Computed values

Formula; Space group; Case; Theory; Remark; E_f [eV]
Mg2ScPd3; P4/mmm, tetragonal; neutral palladium monovacancy (next to 8 Mg and 6 Pd), 48-atom host supercell, chemical potentials taken from the elemental phases; r2SCAN; -; 1.49
SrCuGaSi2; I-4m2, tetragonal; neutral gallium monovacancy, 25-atom host supercell, chemical potentials taken from the elemental phases; AM05; doubtful: it includes the strain energy of another functional's geometry; 0.87
Sr2Pd4Sn3As; P-4m2, tetragonal; neutral tin monovacancy (5-fold site), 30-atom host supercell, chemical potentials taken from the elemental phases; PET-OMat-S (machine-learned potential); -; 1.90
Zr2Ta2WC5; Cm, monoclinic; neutral carbon monovacancy (site 3 of 5), 30-atom host supercell, chemical potentials taken from the elemental phases; optB88-vdW; doubtful: it includes the strain energy of another functional's geometry; 1.09
BaCaHf2O6; Imm2, orthorhombic; neutral oxygen monovacancy (site 2 of 3), 30-atom host supercell, chemical potentials taken from the elemental phases; MACE-MPA-0+D3(BJ) (machine-learned potential); -; 6.71
Ta6CoC3S6; C2/m, monoclinic; neutral tantalum monovacancy (6-fold site), 32-atom host supercell, chemical potentials taken from the elemental phases; PET-OMat-S (machine-learned potential); -; 3.56
Ta4CrFe3; P4/mmm, tetragonal; neutral tantalum monovacancy (next to 8 Fe), 32-atom host supercell, chemical potentials taken from the elemental phases; r2SCAN; -; 3.87
RbK3Cu2As2; Pm; neutral As vacancy (8-fold site), 32-atom cell, from the pure elements; r²SCAN+D4; doubtful: a label or description may not fit the structure that was computed; 3.89
BaPtAl6; P4/mmm, tetragonal; neutral aluminum interstitial, 32-atom host supercell, chemical potentials taken from the elemental phases; PBEsol; -; 0.73
Ca3AuAl3Ge2; P31m, trigonal; neutral aluminum antisite on the calcium site, 27-atom host supercell, chemical potentials taken from the elemental phases; LDA; doubtful: it includes the strain energy of another functional's geometry; 2.36
ZrSnS2Se2; Cc, monoclinic; neutral sulfur monovacancy (3-fold site), 24-atom host supercell, chemical potentials taken from the elemental phases; rev-vdW-DF2; doubtful: it includes the strain energy of another functional's geometry; 1.47
TiMo5IrAg; Pmm2, orthorhombic; neutral molybdenum monovacancy (site 1 of 3), 32-atom host supercell, chemical potentials taken from the elemental phases; PBEsol; -; 2.10
MoCrC2; P-3m1; neutral Cr vacancy (site 2 of 2), 32-atom cell, from the pure elements; HSE06; doubtful: it includes the strain energy of another functional's geometry; 4.03
CdHgSe2; P3m1, trigonal; neutral cadmium antisite on the mercury site (site 2 of 3), 36-atom host supercell, chemical potentials taken from the elemental phases; MS1; doubtful: it includes the strain energy of another functional's geometry; -0.80
Ca2IrAgC; P4/mmm; neutral Xe interstitial, 30-atom cell, from the pure elements; PBEsol; -; 4.42
KTaO3; R-3; neutral K vacancy, 40-atom cell, from the pure elements; r2SCAN; -; 5.16
Ca2AgGa6Sn; P-4m2; neutral Sn-on-Ca antisite, 30-atom cell, from the pure elements; PET-MAD-S 1.6 (machine-learned potential); -; 2.87
Ga2B5N6As; Cm, monoclinic; neutral boron monovacancy (site 3 of 5), 42-atom host supercell, chemical potentials taken from the elemental phases; MS1; doubtful: it includes the strain energy of another functional's geometry; 2.70
Co5Ni; P-62m; neutral Ni vacancy, 36-atom cell, Ni-rich; OFR2; doubtful: it includes the strain energy of another functional's geometry; 1.87
MgCd5Te6; P2, monoclinic; neutral magnesium interstitial, 24-atom host supercell, chemical potentials taken from the elemental phases; LDA; doubtful: it includes the strain energy of another functional's geometry; 1.16
Sc4Ru3Pd; P4/mmm, tetragonal; neutral palladium monovacancy, 32-atom host supercell, chemical potentials taken from the elemental phases; PET-MAD-S 1.6 (machine-learned potential); -; 2.40
HfTiSi2O8; C222, orthorhombic; neutral hafnium monovacancy, 48-atom host supercell, chemical potentials taken from the elemental phases; LDA; doubtful: it includes the strain energy of another functional's geometry; 16.29
Ga2Te2BrI; Cm, monoclinic; neutral iodine antisite on the bromine site, 36-atom host supercell, chemical potentials taken from the elemental phases; r²SCAN+D3(BJ); -; 0.40
In5Ga2As2Sb5; R3m; neutral In vacancy (site 4 of 5), 42-atom cell, from the pure elements; HSE06; doubtful: it includes the strain energy of another functional's geometry; 2.87